DFT results

| Crystal | Symmetry | Case | Theory | Remark | ²⁹Si isotropic hyperfine coupling constant [MHz] | Anisotropic HF interaction constant b for ²⁹Si (defined by A∥ = a + 2b) [MHz] |
|---|---|---|---|---|---|---|
| β-Si3N4 | P63/m | Si on N's site next to Si on N's site, charge -1, spin 1/2, on the N site with 3 Si at a mean 1.73 Å and the N site with 3 Si at a mean 1.73 Å, about C1 symmetry, nucleus: Si with 4 N at 1.72 to 1.80 Å, 2.7 Å from the atom with the most spin | HSE | this charge is never the stable one; the isotropic part lacks core polarization | 0.38 | -11.1 |
| 3C-SiC | - | H interstitial next to a B dopant on a C site, 3C polytype, charge +1, spin 1/2, about C2v symmetry, nucleus: Si with 4 C at 1.88 to 1.90 Å, 4.78 Å from the atom with the most spin, mean of 2 alike | HSE | probably depends on the cell's size; the isotropic part lacks core polarization | 4.76 | -2.44 |
| Si | - | substitutional Te impurity next to a substitutional Ge impurity, charge +1, spin 1/2, about C3v symmetry, nucleus: Si with 4 Si at 2.35 to 2.36 Å, 8.17 Å from the atom with the most spin, mean of 6 alike | PBEsol on HSE06 geometries | probably depends on the cell's size; sensitive to the k-mesh; the isotropic part lacks core polarization | -17.3 | -0.22 |
| zinc-blende SiGe | F-43m | vanadium (V, which isn't a vacancy) on Si's site, an ordered alloy, charge -1, spin 1, about Td symmetry, nucleus: Si with 4 Ge at 2.39 to 2.41 Å, 3.94 Å from the atom with the most spin, mean of 12 alike | DD-PBE0 on HSE06 geometries | the isotropic part lacks core polarization | -11.5 | -0.26 |